First-principles data

- TaV2Ge6 (C222, No. 21), Hf incorporated on the vanadium sublattice, 1 in 8: vdW-DF3-opt2 (remark: doubtful: it includes the strain energy of another functional's geometry) substitution energy -0.81 eV
- CdHg2STe2 (Cm, No. 8), Mg incorporated on the Cd sublattice, 1 in 6: WC (remark: doubtful: it includes the strain energy of another functional's geometry) substitution energy -1.31 eV